With r2SCAN+rVV10, we obtain for initially clean InP(110) after adsorption of 4.1 O atoms per nm² (1.47 nm² cell) (remark: a rebuilt layer, which a real surface needn't reach; from a provisional projection) a mean O-In ICOHP (added O bonded to 1 In and 1 P) of -3.20 eV, a mean O-In bond order ICOBI (added O bonded to 1 In and 1 P) of 0.43, a mean O-P ICOHP (added O bonded to 1 In and 1 P) of -12.29 eV and a mean O-P bond order ICOBI (added O bonded to 1 In and 1 P) of 1.03.